Simulation summary

1. NH3 adsorbed on a (0001) ruthenium surface already carrying 2.5 acetylacetonate groups per square nanometer, 1.59 nm² cell, acac: acetylacetonate: rev-vdW-DF2 shortest bond from adsorbate N to surface Ru 2.13 Å, N-H bond length within the adsorbate 1.03 Å